DFT results

r2SCAN meta-GGA run on K2Sr2Ir2O9 (P321, No. 150) finished: crystal density = 6.06 g/cm3, energy relative to the most stable decomposition products = 9 meV per atom, cohesion energy = 4.70 eV per atom
r2SCAN+U run on PbNiTeO6 (R3) finished: net magnetic moment μ = 0.00 Bohr magnetons per atom
r2SCAN meta-GGA run on La2Pt2InH5 (P4/mbm) finished: E_f = -0.63 eV per atom
DFT (PBE) run on Ba2DyBiO6 (Fm-3m) (remark: 4f moments left out) finished: net magnetic moment μ = 0.00 Bohr magnetons per atom
DFT (PBE) run on TlSi2Te (P-3m1) finished: volume per atom = 28.7 Å³ per atom
r2SCAN+rVV10 run on Mg2Al2SbSe5 (R-3m, No. 166) finished: net magnetic moment μ = 0.00 Bohr magnetons per atom
r2SCAN meta-GGA run on KNiSn (P4/nmm, No. 129) finished: net magnetic moment μ = 0.00 Bohr magnetons per atom
DFT (PBE) run on EuF2 (Fm-3m, No. 225) finished: largest atomic magnetic moment = 6.75 Bohr magnetons, μ_0M_s = 1.61 T, Fermi-level spin polarization magnitude = 96 %, lowest energy among non-FM spin configurations, referenced to FM = 1 meV per magnetic atom
r2SCAN meta-GGA run on NaMn2N3 (Cmc21) finished: largest atomic magnetic moment = 2.30 Bohr magnetons, μ_0M_s = 0.00 T, Fermi-level spin polarization magnitude = 0.0 %, lowest energy among non-FM spin configurations, referenced to FM = -21 meV per magnetic atom
r2SCAN+rVV10 run on KLaTcO4 (P4/nmm, No. 129) finished: net magnetic moment μ = 0.00 Bohr magnetons per atom
r2SCAN meta-GGA run on CsRbCaBr2Cl2 (Cmcm) finished: net magnetic moment μ = 0.00 Bohr magnetons per atom
r2SCAN meta-GGA run on K2Si4S9 (P1, No. 1) finished: calculated bandgap energy = 2.98 eV
r2SCAN meta-GGA run on V3SiN (Cmcm, No. 63) finished: crystal density = 5.76 g/cm3, cohesion energy = 5.60 eV per atom, total DOS at the Fermi energy = 0.54 per eV per atom
DFT (PBE) run on BaSrCrRuO6 (F-43m, No. 216) finished: volume per atom = 12.3 Å³ per atom
HSE06+D3 run on CdAsO2F (P1) finished: E_f = -1.47 eV per atom
r2SCAN meta-GGA run on YNi3Al2 (P6/mmm, No. 191) finished: volume per atom = 14.7 Å³ per atom